HSE06 gives a neutral In vacancy in Mn2FeInN in P4/mmm (30-atom cell) a N(E) within ~0.4 eV of EF of 0.325 states/eV per atom, a spin polarization P close to the Fermi level of -29.27 %, a net μ_spin per cell of 61.33 μ_B and a largest local magnetic moment (spin contribution) of 3.727 μ_B.
r2SCAN gives HfPd2Ag in #123 a N(E) within ~0.4 eV of EF of 0.329 states/eV per atom.
MS-B86bl predicts that a substitutional O impurity at the N site in MgTaN2 in #141 (on 1 of 16 sublattice sites) (remark: doubtful: it includes the strain energy of another functional's geometry) has a ΔE_sub of -2.17 eV.
mBEEF predicts that Ba8Sb3AsH4 in #107 has an electron effective mass of 0.29 m₀.
PBEsol+DMFT predicts that Ir3Ni in #47 has a long-time d-shell moment in the paramagnet (maximum over sites) of 0.135 μ_B, a largest instantaneous d-shell magnetic moment of 1.060 μ_B and a quasiparticle mass enhancement factor m*/mb of 1.171.
PBEsol+DMFT predicts that a substitutional F impurity at the O site (site 2 of 4) in Ba2MnO3 in #15 (on 1 of 12 sublattice sites) (remark: not the ground state) has a long-time d-shell moment in the paramagnet (maximum over sites) of 4.759 μ_B and a largest instantaneous d-shell magnetic moment of 4.784 μ_B.
optPBE-vdW gives a (100) slab of Pd8AgZn2 in #12 (film 13.1 angstroms in thickness) a N(E) within ~0.2 eV of EF of 0.830 states/eV per atom.
PBEsol gives a (11-20) slab of Zn5Se3Te2 in #160 (film 8.2 angstroms in thickness) a calculated Eg^dir of 1.763 eV.
PBEsol predicts that a substitutional Nb impurity at the Lu site in zircon-type LuVO4 in #141 (on 1 of 6 sublattice sites) has a ΔE_sub of 4.46 eV.
r2SCAN predicts that kermesite (Sb2OS2) in #2 has a hole eff. mass (directional harmonic avg.) of 1.035 m₀.
LDA gives a substitutional Na impurity at the Pb site in PbO2 in #62 (on 1 of 8 sublattice sites) (remark: doubtful: it includes the strain energy of another functional's geometry) a ΔE_sub of 3.86 eV.
PBEsol predicts that Hf2Zr2Zn2In5 in #6 has a N(E) within ~0.4 eV of EF of 0.455 states/eV per atom, a G_Hill of 58.88 GPa, an E_Hill of 148.2 GPa, an alloy formation enthalpy from the P2/m parent compounds Zr4Zn2In5 and Hf4Zn2In5 of -0.103 meV atom⁻¹, a VRH Poisson's ratio of 0.258 and a longitudinal wave speed cL in a polycrystal of 4.395 km s⁻¹.